PBE0-D3(BJ) predicts that gaseous SF3 has a permanent dipole moment of 0.64 D, a HOMO level of -8.55 eV, a computed HOMO–LUMO gap of 4.06 eV, a zero point energy of 18.8 kJ/mol, a S°(298 K) of 297 J/(mol K) and an ω of the strongest IR band (harmonic) of 721 cm⁻¹.

scalar-relativistic r2SCAN predicts that an isolated neutral Fe–Bi atom pair (lowest state identified, negative values mean the bismuth end is negative) has a dipole moment function μ(R) at R = 0.8 Å of 0.07 D, a dipole moment function μ(R) at R = 0.9 Å of 1.54 D, a dipole moment function μ(R) at R = 1 Å of -1.45 D, a dipole moment function μ(R) at R = 1.1 Å of -0.54 D, a dipole moment function μ(R) at R = 1.2 Å of -0.52 D and a dipole moment function μ(R) at R = 1.3 Å of -0.03 D.

PBE0-D3(BJ) gives gaseous BiMe2(SH) a permanent dipole moment of 2.46 D, a HOMO level of -6.80 eV, a computed HOMO–LUMO gap of 5.77 eV, a zero point energy of 211.6 kJ/mol, a S°(298 K) of 387 J/(mol K) and an ω of the strongest IR band (harmonic) of 483 cm⁻¹.

ωB97M-V without VV10//ωB97X-D3(BJ) predicts that gaseous WCpH2 (name: (cyclopentadienyl)dihydridotungsten) (remark: a ground state's spin is unsure) has a permanent dipole moment of 3.99 D.

ωB97X-D3(BJ) predicts that gaseous TiHI3 has a total dipole moment of 0.35 D.

ωB97X-D3(BJ) gives gaseous Pt(NH2)2Cl2(CO)2 a total dipole moment of 1.33 D.

ωB97X-D3(BJ) predicts that gaseous Ta(SiH3)I4 has a total dipole moment of 1.05 D.

PBE0-D3(BJ) predicts that gaseous Mn(EtCp)2 (remark: a ground state's spin is unsure) has a permanent dipole moment of 0.92 D, a HOMO level of -5.17 eV, a computed HOMO–LUMO gap of 4.13 eV, a zero point energy of 741.3 kJ/mol, a S°(298 K) of 495 J/(mol K) and an ω of the strongest IR band (harmonic) of 3126 cm⁻¹.